TM gives LaRuNAs (space group P4/nmm, No. 129) an electronic DOS in a window of about ±0.4 eV centered on the Fermi energy of 0.425 states/eV per atom.

DD-r2SCANH predicts that a Pb atom occupying an Al lattice site (Pb$_{\mathrm{Al}}$) in K$_{2}$H$_{2}$AlOF$_{5}$ (space group Cmcm, No. 63) (sublattice concentration 1/4) (remark: doubtful) has a theoretical largest spacing between adjacent energy levels near the Fermi level of 4.840 eV.

MS1 gives the (101) surface of TiNb4Ge3 (space group I4/mcm) (11.2 Å film) (remark: doubtful: it includes the strain energy of another functional's geometry) a surface energy per unit area of 1.99 J/m².

OFR2 predicts that Sn$_{2}$Ge$_{5}$ (space group Cm, No. 8) has an electronic DOS in a window of about ±0.4 eV centered on the Fermi energy of 0.075 states/eV per atom.

HSE06 hybrid DFT gives BeHgS$_{2}$ (110) (space group I$\bar{4}$2d, No. 122) (3.8 Å thick) a theoretical band gap E$_{g}$ of 3.55 eV.

PET-MAD-S 1.6 (machine-learned potential) predicts that a neutral Ca antisite on the La site (Ca$_{\mathrm{La}}$) in CaLaNi$_{4}$Ge$_{2}$ (space group P$\bar{6}$m2, No. 187) (32-atom host supercell, chemical potentials taken from the elemental phases) has an E$_{form}$ of 0.41 eV.

r2SCAN meta-GGA predicts that La substituting for Ca in Ca2NbNi3As4 (space group C222) (1 in 6) has a unit cell dimension a of 5.871 Å, a lattice parameter b of 5.876 Å, a c of 10.09 Å, a mean distance between the dopant and its 17 nearest neighbours of 3.244 Å and a volume change per atom of 0.965 %.

r2SCAN meta-GGA predicts that W$_{2}$MoGe$_{3}$Si$_{3}$ (110) (space group I4mm, No. 107) (4.6 Å thick) has a surface energy per unit area of 1.97 J/m².